According to a hydrogen-like model (on r2SCAN+rVV10's band mass), F on S's site in Hf3SiS8 in C2/m (remark: a hydrogen-like estimate) has a F donor level below the conduction band minimum (HSE06) of 0.05 eV and a HSE06 depth of the defect's deepest level from the nearer band edge of 0.05 eV.
At the the study of a defect in HSE06 (with r2SCAN+rVV10's lattice and size correction) level, the point defect F(S) in Th3SiS8 in I-42m shows a F donor level below the conduction band minimum (HSE06) of 0.77 eV, an EA − E_VBM of the defect (HSE06) of 2.11 eV and a HSE06 depth of the defect's deepest level from the nearer band edge of 0.77 eV.
According to the study of a defect in HSE06 (with r2SCAN+rVV10's lattice and size correction), F on N's site in CdSiN2 in Pna21 has a F donor level below the conduction band minimum (HSE06) of 0.39 eV and a HSE06 depth of the defect's deepest level from the nearer band edge of 0.46 eV.
According to a hydrogen-like model (on r2SCAN+rVV10's band mass), F on O's site in Ca3Cd2O5 in R-3m (remark: a hydrogen-like estimate) has a F donor level below the conduction band minimum (HSE06) of 0.03 eV and a HSE06 depth of the defect's deepest level from the nearer band edge of 0.03 eV.